At the DFT (PBEsol) level, the (110) surface of Ti2CrRh (space group P4/mmm) (10.6 Å film) shows a vacuum work function of 4.44 eV.
At the r²SCAN+SOC level, a nanosheet of SnWNbS6 shows a vacuum work function of 5.90 eV.
According to DFT (PBEsol), the Ga (110) surface (space group Cmcm, #63) (15.7 Å film) has a vacuum work function of 4.03 eV. Measurements on Ga (Cmce) find a work function of 4 eV.
At the DFT (r2SCAN) level, a film, in (001) orientation, of InPd (about 10 Å thick, with Al for the outermost In) shows a vacuum work function of 4.47 eV.
At the HSEsol level, a film, in (001) orientation, of Pt3RhNb (about 8 Å thick ({110} on the underlying tetragonal axes), with Ta for the outermost Nb) shows a vacuum work function of 5.08 eV.
At the r²SCAN+rVV10 level, the In2Pd4Ca (100) surface (space group P42/mnm, #136) (11.7 Å film) shows a vacuum work function of 3.59 eV.
According to DFT (PBEsol), the Al2CuPtRu2 (010) surface (space group Cmmm, #65) (12.6 Å film) has a vacuum work function of 4.96 eV.
At the r²SCAN+rVV10 level, the Al6Au2Pd (001) surface (space group Immm, #71) (19.0 Å film) shows a vacuum work function of 4.71 eV.
At the DFT (PBEsol) level, the AlCo3 (11-20) surface (space group P-6m2, #187) (3.8 Å film) shows a vacuum work function of 4.31 eV.
According to hybrid DFT (HSE06), the (11-20) surface of Hf4C2AsSe (space group P-6m2) (5.1 Å film) has a vacuum work function of 3.67 eV.
According to DFT-LDA, the ZnCo2Si (110) surface (space group Fm-3m, #225) (7.9 Å film) has a vacuum work function of 5.27 eV.
At the SCAN+rVV10 level, the Al7Ti3 (110) surface (space group C2/m, #12) (15.0 Å film) shows a vacuum work function of 4.09 eV.